Task: estimate the PBEsol on HSE06 geometries result for Ta on Al's site in wurtzite AlN (P63mc) (charge 0, spin 1, about C3v symmetry, nucleus: N with 4 Al at 1.92 to 1.97 Å and 1 Ta at 2.65 Å, 2.65 Å from the atom with the most spin).
Answer: ¹⁴N isotropic hyperfine coupling constant -0.54 MHz, axial part b of the ¹⁴N hyperfine interaction (A∥ = a_iso + 2b) -0.39 MHz, ¹⁴N NQCC 1.01 MHz and site spin magnetisation (Voronoi-cell integration) 0.045 electrons